a-Ti0.50Ge0.50/Ge (contact sample 1, dopant: Se_Ge, plane 4, site 1, NN: 4 Ge) was studied in r²SCAN (VASP, relaxed, k points: 4), where its E_seg relative to the bulk equals -0.513 eV, its ΔΦBn equals -0.571 eV and its volume increase due to the dopant equals 6.98 Å3.
Mo Σ3(112) with S_i at GB site 2 was studied in LDA (SIESTA, on a learned potential's structure, single-ζ), where its area-specific resistance equals 1.237 fΩ m².
the B-for-Ge substitution at plane 4, site 3 (3 Ge + 1 Si coordination) in a-Ti0.33(Si,Ge)0.67-on-Si0.5Ge0.5 contact sample 2 was studied in r2SCAN meta-GGA, where its volume increase due to the dopant equals -13.4 Å3, its residual energy following removal of the dopant impurity equals -0.00040 eV and its abs(ΔV) remaining after removal of the dopant equals 0.13 Å3.
a Σ11(113) grain boundary in Ir with H in hole 2 and Cl for its tight atom was studied in PET-MAD (a learned potential), where its segregation energy per defect equals -0.693 eV, its EGB equals -1.35 J/m2 and its excess free volume equals 1.62 Å.
Within PET-MAD (a learned potential), a Σ11(113) grain boundary in Ir with B at interstitial site 1 and H at interstitial site 2 is found to have a segregation energy per defect of -0.575 eV, an EGB of -1.04 J/m2 and an excess free volume of 0.725 Å.
O* on the Ir monolayer of Ir/Ag/Pd(111) was studied in BEEF-vdW (Quantum ESPRESSO), where its adsorption energy ΔE_O at θ = 1/4 ML equals -2.50 eV, its O adsorption energy (θ = 1/4 → 1/2 ML) equals -1.78 eV, its adsorption energy of oxygen on increasing the coverage from 1/2 to 1 ML equals -0.727 eV and its ΔΦ at 1/4 ML equals 0.07 eV.
the Si²⁺–O–Si⁴⁺ migration pathway for As across bridge #21 (148° angle at O) at the model A Si(001)–SiO2 interface was studied in PET-MAD (a learned potential), where its site energy difference (final site minus initial site) equals 0.530 eV and its migration barrier equals 1.02 eV.
Cu Σ27(115) with a vacancy V_Cu at the loose GB site was studied in r²SCAN (CP2K, on a learned potential's structure), where its area-specific resistance equals 0.4099 fΩ m².
Within PET-MAD (a learned potential), a Σ9(114) grain boundary in Mo with O in hole 1 and O in hole 3 is found to have a segregation energy per defect of -2.67 eV, an EGB of -2.21 J/m2 and an excess free volume of 0.679 Å.
the F-decorated (11-23) grain boundary of Ru (interstitial site no. 1) was studied in r2SCAN meta-GGA, where its segregation energy per defect equals -2.29 eV, its EGB equals 0.541 J/m2, its excess free volume equals 0.526 Å and its area-specific resistance equals 0.7327 fΩ m².
Within a tunnelling model on r²SCAN (our DFT code, unrelaxed), a-Ti0.50Si0.50/Si (contact sample 21, dopant: As_Si, plane 2, site 1, NN: 4 Si) is found to have a log base 10 of the area-specific contact resistance in Ω cm² of -9.42.
an amorphous Ti0.62(Si,Ge)0.38 contact to Si0.5Ge0.5 with Se substituting for Si in the film (site 2 of sample 1, neighbours: 5 Ti, 2 Ge) was studied in PET-MAD (a learned potential, unrelaxed), where its E_seg relative to the bulk equals -2.39 eV.